Calculated properties

When Bi replacing Ge (Bi_Ge) in GeSi11 (P3m1) (1 out of 4) is calculated with DFT (PBE) (remark: doubtful: it includes the strain energy of another functional's geometry), the substitution energy E_sub is 1.6 eV.

We ran DFT (PBEsol) on Sc substituting for Hf in Hf3InN4 (Pm-3m) (1 in 24) (remark: doubtful) and found that its substitution energy E_sub is -1.0 eV.

When Sc replacing W (Sc_W) in ordered W0.5Mo0.5S2 (P-6m2) (1 out of 4) is calculated with r2SCAN+D3(BJ), the substitution energy E_sub is 0.1 eV.

When As replacing S (As_S) (site 1 of 4) in Be3Cd2S4Te (Cm) (1 out of 12) is calculated with DFT (PBE), the substitution energy E_sub is 1.6 eV.

We ran r2SCAN meta-GGA on Ga substituting for Co in Co3PtSi4 (R3) (1 in 12) (remark: doubtful: it includes the strain energy of another functional's geometry) and found that its substitution energy E_sub is 3.2 eV.

We ran MACE-MPA-0 (machine-learned potential) on Si replacing Al (Si_Al) (site 1 of 3) in ordered In0.25Al0.75N (P3m1) (1 out of 12) and found that its substitution energy E_sub is 0.7 eV.

When Ga substituting for Si (10-fold site) in TiTaSi4 (F222) (1 in 24) is calculated with DFT (PBEsol), the substitution energy E_sub is 0.4 eV.

When Mg replacing Sb (Mg_Sb) in ScGeSbTe4 (R3m) (1 out of 4) is calculated with r2SCAN meta-GGA (remark: doubtful: it includes the strain energy of another functional's geometry), the substitution energy E_sub is -2.2 eV.